First-principles data

HfZrO₄ [P-4m2], +3.6% [110] uniaxial strain by PET-OMat-S (machine-learned potential) -> strain-induced change in total energy 17.86 meV/atom, longitudinal stress in uniaxial tension (+) or compression (−) 13.86 GPa
Ti₂HfBa₃O₉ [P4mm], -2% [001] uniaxial strain by DFT-PBE -> strain-induced change in total energy 1.692 meV/atom, longitudinal stress in uniaxial tension (+) or compression (−) -2.329 GPa
Sn₃HfS₈, sheet, in-plane εxx = εyy = -1% by DFT-PBEsol -> strain-induced change in total energy 2.303 meV/atom, avg. in-plane σ2D (tension > 0) -0.927 N/m
Hf3NbO8 [Amm2], -3% uniaxial strain along [010], other dimensions held by PET-OMat-S (machine-learned potential) -> strain-induced change in total energy 11.40 meV/atom, longitudinal stress in uniaxial tension (+) or compression (−) -11.26 GPa
GaInScN₃ [P3m1], -2.4% biaxial (10-10) strain at constant perpendicular cell length by PET-OMAD-S (machine-learned potential) -> strain-induced change in total energy 19.58 meV/atom, mean biaxial stress (tension positive) -12.64 GPa
GeSi₂N₄ [R3m], +2.4% [1-100] uniaxial strain by CHGNet 0.3.0 (machine-learned potential) -> strain-induced change in total energy 5.225 meV/atom, longitudinal stress in uniaxial tension (+) or compression (−) 7.437 GPa
α-Si₃N₄ [P31c], under biaxial strain of +3% in the (11-20) plane by PET-OMat-S (machine-learned potential) -> strain-induced change in total energy 26.20 meV/atom, mean biaxial stress (tension positive) 12.82 GPa
Al₅PAs₄ [I-4], under biaxial strain of -3% in the (001) plane by DFT-PBE -> strain-induced change in total energy 15.49 meV/atom, mean biaxial stress (tension positive) -3.708 GPa